When Ru$_{2}$FeTa (space group Fm-3m, #225) is calculated with PET-OMat-S (machine-learned potential), the bulk modulus B$_{0}$ is 226 GPa.

We ran MACE-MPA-0 (machine-learned potential) on PbSi$_{5}$Ge$_{6}$ (space group Cm, #8) and found that its bulk modulus B$_{0}$ is 65 GPa.

We ran EAM (force field) on Fe$_{2}$CoPt (space group Pmmm, #47) and found that its bulk modulus B$_{0}$ is 170 GPa.

When Ca$_{4}$PSbO (space group Amm2, #38) (Amm2 order with 67% unlike pairs) is calculated with MACE-MPA-0 (machine-learned potential), the bulk modulus B$_{0}$ is 50 GPa.

Experimentally, GaN (P63mc) has a bulk modulus of 193 GPa (hexagonal, isotropic Voigt average from measured single-crystal stiffnesses). We ran DFT-r2SCAN on wurtzite gallium nitride and found that its bulk modulus B$_{0}$ is 197 GPa.

When Cs3TaNb2O9 (space group P4mm) is calculated with MACE-MPA-0+D3(BJ) (machine-learned potential), the bulk modulus B$_{0}$ is 63 GPa.

When Th2InH4 (space group I4/mcm) (on the lattice of Th2AlH4) is calculated with DFT-PBEsol, the bulk modulus B$_{0}$ is 123 GPa.

In the lab, Si (Ia-3) shows a bulk modulus of 117 GPa (Si-III (bc8), pressure derivative fixed at 5, compression). We ran DFT-PBEsol on BC8 silicon and found that its bulk modulus B$_{0}$ is 90 GPa.